First-principles data

Formula  Symmetry  Theory  Bulk elastic modulus [GPa]
ordered Mg0.2Cd0.8Se  I-4  r2SCAN+rVV10  53
AgHgTeCl  Pbam  r2SCAN+rVV10  25
Ti5VC3  C2/m  r²SCAN  203
RbNbB2O6  Pmn21  r2SCAN+rVV10  53
Zr3Ni4Si4  Immm  r²SCAN  181
NiSO4  Cmcm  r2SCAN+U+rVV10  99
Ti4AsN3  P63/mmc  r²SCAN  237
CuFeO3  P2/m  r2SCAN+U  167